Computed values

Compound  Symmetry  Case  measured  Theory  Remark  Result
Ca₂PtPd₃Ga₄  No. 21  Si_Ga (site 2 of 3), 1 in every 12 substituted  -  hybrid DFT (HSE06)  -  ΔE_sub 0.20 eV
ordered BaCd₀.₅Zn₀.₅OS  No. 156  (112̄0) slab, 4.1 Å slab  -  PBEsol+D3(BJ)  -  electron affinity χ 1.16 eV
SrRu2O6  P-31m  Fe substituting for Ru, 1 in 6  -  DFT-PBEsol  -  calculated ε(lowest unoccupied) − ε(highest occupied) 0.037 eV
Na3LiNpO5  Cm  -  -  DFT-PBEsol  -  net magnetic moment μ 0.10 Bohr magnetons per atom
HfTiNiSi₃  No. 38  -  -  mBEEF  doubtful: it includes the strain energy of another functional's geometry  ΔHf -0.42 eV/atom
L12 MnPt₃  No. 221  -  ordered moment 3.64 μB (Cu3Au type, for Mn, ordered state)  DFT-PBEsol  -  N(E) within ~0.2 eV of EF 0.820 states/eV per atom; average band velocity magnitude at EF 4.039 10⁵ m/s; spin polarization near EF 30.12 %; maximum atom-resolved spin moment 3.768 Bohr magnetons
ordered Sn₀.₅Si₁.₅GeC  No. 156  -  -  rMS-RPBEl  -  N(E) within ~0.4 eV of EF 0.105 states/eV per atom
Mg₂PtPd  No. 65  V_Pt⁰, 32-atom supercell  -  DFT (r2SCAN)  -  average outward displacement of the defect's nearest neighbors -0.009 Å; maximum host-atom displacement Δr_max 0.046 Å
Ga₆AlP₄As₃  No. 44  Ge_P (site 2 of 4), 1 in every 8 substituted  -  DFT (r2SCAN)  -  ΔE_sub 1.67 eV
RbAlS₂  No. 40  (110) slab, 5.2 Å slab  -  r2SCAN+SOC  doubtful: it includes the strain energy of another functional's geometry  surface formation energy 0.52 J/m2
VRu₃  No. 221  -  -  vdW-DF-cx  -  N(E) within ~0.2 eV of EF 1.176 states/eV per atom; average band velocity magnitude at EF 4.426 10⁵ m/s
Mn₂Sb₂O₇ (manganese pyroantimonate)  No. 227  -  -  DFT-PBEsol  not the ground state; doubtful: the moment doesn't fit the electron count, so bands are partly filled on this k-mesh  N(E) within ~0.4 eV of EF 0.161 states/eV per atom; spin polarization near EF 90.11 %; maximum atom-resolved spin moment 4.365 Bohr magnetons
Ti₄AuZnC₂  No. 187  (112̄0) slab, 4.5 Å slab  -  HISS  -  N(E) within ~0.2 eV of EF 0.422 states/eV per atom
Mg₃Cd₃S₂Te₄  No. 1  Te_Cd⁰ (site 1 of 3), 36-atom supercell, elemental reference states  -  PET-OMAD-S (machine-learned potential)  -  E_form 2.27 eV
LaInF₆  No. 225  S_F, 1 in every 24 substituted  -  WC  doubtful: it includes the strain energy of another functional's geometry  ΔE_sub 4.78 eV
ordered HfSn₀.₅Ge₀.₅O₄  No. 6  F_O (site 5 of 8), 1 in every 16 substituted  -  DFT (r2SCAN)  -  lattice parameter along the a axis 4.746 Å; unit-cell parameter b 3.176 Å; lattice parameter c 9.497 Å; average nearest-neighbor distance at the 3-coordinate dopant site 2.232 Å; relative change in mean atomic volume 2.611 %
B8 barium oxide  -  (112̄0) slab, 15.0 Å slab  BaO (Fm-3m): electron affinity 1 eV  SCAN+rVV10  -  electron affinity χ 0.76 eV
gamma′-gallium selenide  -  free-standing 2D crystal, 3L  GaSe (phase not stated): electron affinity 3.35 eV  rev-vdW-DF2  -  electron affinity χ 4.48 eV
YPd₃AuB  No. 191  -  -  hybrid DFT (HSE06)  -  N(E) within ~0.4 eV of EF 0.309 states/eV per atom
Ir₃Zn  No. 187  (112̄0) slab, 8.2 Å slab  -  DFT-PBEsol  -  N(E) within ~0.2 eV of EF 1.088 states/eV per atom
Ta₂Nb₄CN₅  No. 187  -  -  DFT-PBEsol  -  N(E) within ~0.4 eV of EF 0.292 states/eV per atom
AlSnS₂  No. 140  (100) slab, 3.9 Å slab  -  r2SCAN+SOC  -  work function Φ 5.06 eV
LaTa₂N₄  No. 63  -  -  HISS  -  N(E) within ~0.4 eV of EF 0.128 states/eV per atom
MgCoNi2C  P4/mmm  neutral Co-on-Mg antisite, 30-atom cell, from the pure elements  -  hybrid DFT (HSE06)  doubtful: it includes the strain energy of another functional's geometry  E_form -2.92 eV